Calculated properties

crystal & space group & system & functional & remark & axial ⁹¹Zr hyperfine coupling b (A∥ = a + 2b) [MHz] \\
\hline
monoclinic ZrO2 & P21/c & Cl on O's site next to Nb on Zr's site, charge -1, spin 1/2, on the O site with 3 Zr at a mean 2.09 Å, about C1 symmetry, nucleus: Zr with 7 O at 2.06 to 2.30 Å, 3.4 Å from the atom with the most spin & r²SCAN on HSE06 geometries & hardly checked against measurements for such a metal; the isotropic part lacks core polarization; in a test radical the isotropic part was over 25% off the all-electron value & 0.52 \\